Calculated properties

formula, system, theory, remark, result
gaseous SbH2(NHtBu), name: (tert-butylamido)dihydridoantimony, ωB97M-V without VV10//ωB97X-D3(BJ), -, dipole moment 0.78 D
gaseous Gd(C13H28N3)3 (C13H28N3 has SMILES CC(C)N=C([N-]C(C)C)N(C(C)C)C(C)C), "derived from a hypothetical crystal (space group P21/c, 4 formula units per primitive cell) with the packing of the Ce analogue", rev-vdW-DF2, -, dipole moment 0.51 D; mean Gd-N bond length 2.407 Å
gaseous Se(NH2)(NHtBu), name: amido(tert-butylamido)selenium, ωB97M-V without VV10//ωB97X-D3(BJ), -, dipole moment 2.06 D
"gaseous LiC4F9O, the monomer of Li4(C4F9O)4 (C4F9O has SMILES [O-]C(C(F)(F)F)(C(F)(F)F)C(F)(F)F)", "from the P21/c polymorph, 4 formula units per primitive cell", rev-vdW-DF2, -, dipole moment 6.74 D
gaseous Mo(N(CH3)2)Br3, -, ωB97X-D3(BJ), -, dipole moment 5.34 D
gaseous SiH(CH3)2(SCH3), -, ωB97X-D3(BJ), -, dipole moment 1.50 D
gaseous MgCp(NHtBu), name: (tert-butylamido)(cyclopentadienyl)magnesium, ωB97M-V without VV10//ωB97X-D3(BJ), -, dipole moment 0.47 D
gaseous TiBr2Cl2, -, ωB97X-D3(BJ), -, dipole moment 0.20 D
gaseous RuCl3I, -, ωB97X-D3(BJ), a ground state's spin is unsure, dipole moment 0.63 D
gaseous SbMe2(NiPr2), name: (diisopropylamido)dimethylantimony, ωB97M-V without VV10//ωB97X-D3(BJ), -, dipole moment 0.54 D
gaseous Mn2(C9H20N3)2(hmds)2 (C9H20N3 has SMILES CCN(CC)C(=[N-])N(CC)CC), "from the crystal with space group P-1, 2 formula units per primitive cell", rev-vdW-DF2, "the crystal's bond lengths may be wrong, to judge by measurements", dipole moment 0.75 D; mean Mn-N bond length 1.977 Å; mean bridged Mn-Mn distance 2.648 Å
gaseous Ga(OH)3, -, ωB97X-D3(BJ), -, dipole moment 0.01 D
gaseous Ru(CH2CHCH2)(cod)Cl, "cod: 1,5-cyclooctadiene", ωB97X-D3(BJ), -, dipole moment 5.25 D
gaseous Ru(C10H18N2P)(C5Me5) (C10H18N2P has SMILES CC(C)(C)c1n[n-]c(C(C)(C)C)p1), "from the C2/c polymorph, 4 formula units per primitive cell", rev-vdW-DF2, -, dipole moment 3.21 D; mean Ru-N bond length 2.163 Å; mean Ru-P bond length 2.440 Å; mean Ru-C bond length 2.201 Å
gaseous NbH4F, -, ωB97X-D3(BJ), -, dipole moment 0.87 D
"gaseous MgC4H10O, the monomer of Mg4(OiPr)4(Me)4", "from the P2/c polymorph, 2 formula units per primitive cell", rev-vdW-DF2, -, dipole moment 0.48 D